DFT results

At the r²SCAN on HSE06 geometries level, Al on Si's site next to interstitial H in 4H-SiC (P63mc) (4H polytype, charge -1, spin 1/2, on the quasi-cubic site of Si, about Cs symmetry, nucleus: Si with 4 C at 1.88 to 1.89 Å, 3.98 Å from the atom with the most spin) (remark: this charge is never the stable one; the isotropic part lacks core polarization) shows an isotropic hyperfine interaction with the ²⁹Si nucleus of -33.1 MHz and an axial component b of the ²⁹Si hyperfine tensor (A∥ = a + 2b) of -2.99 MHz.